Relaxed structures from a DFT study of the ligand transfer F* + BCl3 → Cl* + BFCl2, which hands Cl to a top Zn atom (originally bonded to 4 F and 1 O; already with 1 Cl in place of as many F) on fluorinated wurtzite ZnO(10-10), with 11.9 F per nm²

They can include metastable forms and reference structures, such as a clean host or a free molecule. Learned potentials proposed many of the starting structures, and made any amorphous part.

A slab (BCl4F31O48Zn64), relaxed in r2SCAN+rVV10 with the first 72 atoms held:
148
Lattice="12.232 0 0 -5.4269 10.9622 0 0 0 30" pbc="T T F"
F 7.604 2.604 6
F 3.189 5.344 6
F -1.225 8.085 6
F 6.592 10.825 6
F 5.708 0.108 6.566
F 1.293 2.848 6.566
F 9.11 5.589 6.566
F 4.696 8.329 6.566
Zn 0.763 1.065 7.164
Zn 8.58 3.806 7.164
Zn 4.166 6.546 7.164
Zn -0.249 9.287 7.164
Zn 6.806 1.475 7.353
Zn 2.391 4.216 7.353
Zn -2.023 6.957 7.353
Zn 5.794 9.697 7.353
O 2.419 0.333 7.753
O 10.237 3.073 7.753
O 5.822 5.814 7.753
O 1.407 8.554 7.753
F 8.484 0.379 7.923
F 4.069 3.119 7.923
F -0.345 5.86 7.923
F 7.472 8.6 7.923
O 11.643 0.29 8.563
Zn 10.093 1.431 8.645
O 7.228 3.031 8.563
Zn 5.678 4.171 8.645
O 2.813 5.771 8.563
Zn 1.264 6.912 8.645
O -1.601 8.512 8.563
Zn -3.151 9.652 8.645
Zn 3.641 1.34 8.679
Zn -0.774 4.081 8.679
Zn 7.043 6.822 8.679
Zn 2.629 9.562 8.679
F 5.519 0.695 8.988
F 1.105 3.436 8.988
F 8.922 6.176 8.988
F 4.507 8.917 8.988
Zn 12.2 0.006 10.413
Zn 7.785 2.747 10.413
Zn 3.371 5.487 10.413
Zn -1.044 8.228 10.413
O 9.46 1.704 10.505
O 5.045 4.444 10.505
O 0.63 7.185 10.505
O -3.784 9.925 10.505
O 3.331 1.725 10.573
O -1.083 4.466 10.573
O 6.734 7.206 10.573
O 2.319 9.947 10.573
Zn 6.114 0.017 10.766
Zn 1.699 2.757 10.766
Zn -2.716 5.498 10.766
Zn 5.102 8.238 10.766
Zn 9.171 0.023 11.44
Zn 10.832 2.724 11.447
Zn 4.756 2.763 11.44
Zn 0.342 5.504 11.44
Zn 6.417 5.465 11.447
Zn -4.073 8.244 11.44
Zn 2.002 8.205 11.447
Zn -2.412 10.946 11.447
O 0.27 1.677 11.48
O 6.446 1.766 11.519
O 8.087 4.417 11.48
O 2.031 4.507 11.519
O -2.384 7.247 11.519
O 3.673 7.158 11.48
O -0.742 9.898 11.48
O 5.433 9.988 11.519
O 8.672 0.387 13.312
Zn 0.802 1.324 13.349
O 10.306 3.019 13.348
O 4.242 3.134 13.301
Zn 8.624 4.059 13.344
O 5.889 5.788 13.336
O -0.166 5.886 13.306
Zn 4.193 6.801 13.343
O 1.451 8.517 13.336
O 7.681 8.615 13.325
O 2.478 0.277 13.352
Zn 6.985 1.392 13.372
Zn 2.568 4.157 13.375
Zn -1.839 6.913 13.379
Zn -0.229 9.552 13.352
Zn 5.989 9.623 13.375
Zn 3.91 1.38 14.038
Zn -0.5 4.128 14.026
Zn 7.358 6.836 14.022
Zn 2.891 9.595 14.037
O 5.543 0.34 14.217
O 1.13 3.086 14.195
O 8.988 5.805 14.211
O 4.529 8.563 14.172
O 7.252 3.07 14.3
O 2.821 5.829 14.328
O 11.714 0.312 14.362
Zn 10.028 1.341 14.422
Zn 5.59 4.113 14.393
Zn 1.146 6.87 14.443
O -1.576 8.571 14.363
Zn -3.252 9.607 14.484
F 3.256 2.009 15.795
F -1.007 4.789 15.837
F 6.709 7.59 15.755
F 2.251 10.21 15.819
Zn 1.412 2.736 16.094
Zn 7.911 2.789 16.143
Zn 9.344 5.409 16.118
Zn 4.812 8.183 16.066
Zn 0.393 10.932 16.12
Zn 0.075 0.042 16.249
O 4.986 4.433 16.219
Zn 3.434 5.567 16.187
Zn -0.966 8.32 16.233
O 9.429 1.629 16.259
O 0.596 7.188 16.3
O -3.775 9.874 16.405
F 6.297 1.746 16.842
F -2.592 7.232 16.836
F 5.196 9.984 16.758
F 1.8 4.524 16.887
O 7.994 4.474 16.932
O 3.577 7.235 17.025
O 0.214 1.729 17.056
O -0.863 9.989 17.085
Zn 8.987 0.084 17.445
Zn 4.667 2.917 17.412
Zn 7.903 8.234 17.359
Zn 0.196 5.665 17.53
Zn 6.371 5.159 17.603
Zn 10.77 2.347 17.681
Zn 1.973 8.006 17.672
Zn -2.451 10.803 17.717
F 3.583 1.657 18.223
F 6.734 6.93 18.165
F 2.396 9.801 18.273
Cl -1.356 4.392 18.654
F 9.874 1.082 18.829
F 5.488 3.966 18.813
F 6.866 9.512 18.87
Cl 0.955 6.877 19.34
F -3.481 8.358 19.289
B -4.373 9.317 19.849
Cl -3.347 10.942 19.843
Cl 7.253 8.915 21.467

A slab (BCl4F31O48Zn64), relaxed in r2SCAN+rVV10 with the first 72 atoms held:
148
Lattice="12.232 0 0 -5.4269 10.9622 0 0 0 30" pbc="T T F"
F 7.604 2.604 6
F 3.189 5.344 6
F -1.225 8.085 6
F 6.592 10.825 6
F 5.708 0.108 6.566
F 1.293 2.848 6.566
F 9.11 5.589 6.566
F 4.696 8.329 6.566
Zn 0.763 1.065 7.164
Zn 8.58 3.806 7.164
Zn 4.166 6.546 7.164
Zn -0.249 9.287 7.164
Zn 6.806 1.475 7.353
Zn 2.391 4.216 7.353
Zn -2.023 6.957 7.353
Zn 5.794 9.697 7.353
O 2.419 0.333 7.753
O 10.237 3.073 7.753
O 5.822 5.814 7.753
O 1.407 8.554 7.753
F 8.484 0.379 7.923
F 4.069 3.119 7.923
F -0.345 5.86 7.923
F 7.472 8.6 7.923
O 11.643 0.29 8.563
Zn 10.093 1.431 8.645
O 7.228 3.031 8.563
Zn 5.678 4.171 8.645
O 2.813 5.771 8.563
Zn 1.264 6.912 8.645
O -1.601 8.512 8.563
Zn -3.151 9.652 8.645
Zn 3.641 1.34 8.679
Zn -0.774 4.081 8.679
Zn 7.043 6.822 8.679
Zn 2.629 9.562 8.679
F 5.519 0.695 8.988
F 1.105 3.436 8.988
F 8.922 6.176 8.988
F 4.507 8.917 8.988
Zn 12.2 0.006 10.413
Zn 7.785 2.747 10.413
Zn 3.371 5.487 10.413
Zn -1.044 8.228 10.413
O 9.46 1.704 10.505
O 5.045 4.444 10.505
O 0.63 7.185 10.505
O -3.784 9.925 10.505
O 3.331 1.725 10.573
O -1.083 4.466 10.573
O 6.734 7.206 10.573
O 2.319 9.947 10.573
Zn 6.114 0.017 10.766
Zn 1.699 2.757 10.766
Zn -2.716 5.498 10.766
Zn 5.102 8.238 10.766
Zn 9.171 0.023 11.44
Zn 10.832 2.724 11.447
Zn 4.756 2.763 11.44
Zn 0.342 5.504 11.44
Zn 6.417 5.465 11.447
Zn -4.073 8.244 11.44
Zn 2.002 8.205 11.447
Zn -2.412 10.946 11.447
O 0.27 1.677 11.48
O 6.446 1.766 11.519
O 8.087 4.417 11.48
O 2.031 4.507 11.519
O -2.384 7.247 11.519
O 3.673 7.158 11.48
O -0.742 9.898 11.48
O 5.433 9.988 11.519
O 8.667 0.384 13.311
Zn 0.808 1.332 13.343
O 10.297 3.033 13.348
O 4.247 3.13 13.306
O 5.896 5.775 13.349
O -0.164 5.877 13.311
Zn 4.205 6.794 13.339
O 1.463 8.512 13.339
O 7.668 8.599 13.32
Zn -0.221 9.545 13.348
O 2.484 0.283 13.351
Zn 6.988 1.4 13.367
Zn 8.613 4.071 13.352
Zn 2.579 4.163 13.37
Zn -1.846 6.894 13.38
Zn 5.993 9.625 13.368
Zn 3.912 1.38 14.049
Zn -0.505 4.124 14.048
Zn 2.912 9.585 14.028
Zn 7.34 6.844 14.073
O 5.548 0.34 14.204
O 1.141 3.096 14.183
O 8.977 5.807 14.233
O 4.548 8.55 14.175
O 11.689 0.333 14.315
O 7.245 3.071 14.309
O 2.843 5.823 14.341
Zn 10.012 1.357 14.418
Zn 5.576 4.111 14.426
Zn 1.162 6.855 14.432
O -1.563 8.554 14.352
Zn -3.246 9.584 14.454
F 3.304 2.054 15.83
F 6.739 7.534 15.847
F 2.287 10.199 15.818
F -1.031 4.786 15.858
Zn 1.439 2.754 16.079
Zn 9.303 5.43 16.146
Zn 4.862 8.176 16.064
Zn 0.423 10.921 16.092
Zn 0.103 0.066 16.175
Zn 7.865 2.792 16.158
Zn 3.464 5.564 16.2
Zn -0.931 8.281 16.21
O 9.397 1.637 16.263
O 4.986 4.39 16.267
O 0.641 7.157 16.299
O -3.806 9.87 16.315
F 5.226 10.002 16.716
F 6.258 1.736 16.868
F 1.832 4.515 16.912
F -2.548 7.226 16.874
O 0.169 1.767 16.952
O 7.993 4.455 16.985
O 3.642 7.226 17.052
O -0.775 9.938 17.067
Zn 9.012 0.065 17.412
Zn 4.585 2.822 17.466
Zn 0.211 5.651 17.534
Zn 8.007 8.309 17.535
Zn 10.75 2.384 17.619
Zn 6.359 5.148 17.641
Zn 2.012 7.992 17.66
Zn -2.429 10.637 17.691
F 3.478 1.472 18.268
F 6.958 6.882 18.272
F 2.458 9.78 18.28
Cl -1.315 4.368 18.689
F 9.957 1.042 18.811
F 5.413 3.932 18.817
F -3.268 9.344 18.857
Cl 0.999 6.863 19.338
F 0.305 0.562 19.579
Cl 5.763 9.247 19.687
B 6.194 10.859 20.248
Cl 11.014 0.514 21.751
